lone V adatom on Cl/Si(111) with every first-layer Si atom bearing one Cl
functional: r2SCAN+rVV10
remark: this method missed its lab check on metal adatoms; a lower site may have been missed; one such structure, met by chance
adsorption energy from the isolated gas-phase atom, surface-incorporated or rearranged configuration: -4.005 eV

bare Co(0001), ordered monolayer of the carboxylic acid C13H23F3O2 (R-COOH → RCOO* + ½ H2, R = 12,12,12-trifluorododecyl)
functional: BEEF-vdW on rev-vdW-DF2 geometries
remark: not checked against measurements; a small difference, which magnifies errors
reaction energy ΔEr per molecule inserted into the monolayer (from 3.17 to 3.81 molecules/nm², negative if downhill): -1.6 eV
reaction energy ΔEr per molecule inserted into the monolayer (from 3.81 to 4.76 molecules/nm², negative if downhill): -1.2 eV

antiparallel bilayer of CdCl2 on GaSe midway between AbbA BaC and AbbA CbA stacking, sites lettered from the bottom, anions in capitals, strained to a common lattice
functional: r2SCAN+rVV10
remark: not checked against measurements
total energy minus that of the AbbA BaC structure: 13.90 meV per unit cell
distance from the top atomic plane of the lower layer to the bottom atomic plane of the upper layer: 3.279 Å
potential step ΔV (upper minus lower vacuum): 46.4 mV

rutile GeO2, germanium-site nickel, charge -1, spin 1/2, about D2h symmetry, nucleus: Ge with 6 O at 1.81 to 1.92 Å, 3.43 Å from the atom with the most spin, mean of 4 alike
functional: PBEsol on HSE06 geometries
remark: the isotropic part lacks core polarization
isotropic ⁷³Ge hyperfine constant: -9.40 MHz
anisotropic ⁷³Ge hyperfine coupling constant b (A∥ = a + 2b): -0.33 MHz

a-InGaO (In:Ga = 3:1), O atom (neighbours In at 2.12 Å (which has 5 O), In at 2.16 Å (5 O), In at 2.27 Å (5 O), In at 2.34 Å (4 O); 3.14 Å from the defect) at an O vacancy with one H 2.3 Å away (charge -1; as H on metal; the missing O was bonded to 4 In; the metals nearest to the vacant site are Ga at 1.6 Å, In at 2.2 Å, In at 2.3 Å, In at 2.6 Å and In at 3.7 Å)
functional: r²SCAN
remark: not checked against measurements; a learned potential made the glass; it may ionize in a larger cell; metals trap two of the electrons, and in HSE06 such forms are almost never as stable as charge +1; without the cell's charged background, about 0.2 eV higher per unit of positive charge; with the core hole its sign may differ
O 1s BE shift (initial state only) vs. mean O BE of the defect-free film: 0.30 eV
ΔEB(O 1s, initial state) with respect to the same site in the defect-free cell: 0.45 eV

ScAl7N8 (Cm), tungsten at an interstitial site, an ordered alloy
functional: r²SCAN
distance between W and its nearest neighbor N in the -1 charge state: 2.05 Å
distance between W and its nearest neighbor N in the -2 charge state: 2.08 Å

Mo2N (I41/amd), Pt on N's site
functional: r²SCAN
Bader charge on Pt: -1.30 e
magnetic moment on the Pt atom: 0 μ_B
trace of the relaxation volume tensor: 19.3 Å3
shortest Pt-Mo interatomic distance: 2.34 Å
shortest Pt-N interatomic distance: 2.84 Å

single iron adatom at a close-packed step of Ag(100)
functional: transition-state theory on r2SCAN+rVV10
remark: this method missed its lab check on barriers; the adatom is metastable, as it's lower once it enters or rearranges the surface
hopping rate per path along the step edge, at its foot, at 25 °C: 1.5e+06 s⁻¹
hopping rate per path along the step edge, at its foot, at 100 °C: 2.8e+07 s⁻¹
hopping rate per path along the step edge, at its foot, at 250 °C: 7.9e+08 s⁻¹
hopping rate per path along the step edge, at its foot, at 400 °C: 5e+09 s⁻¹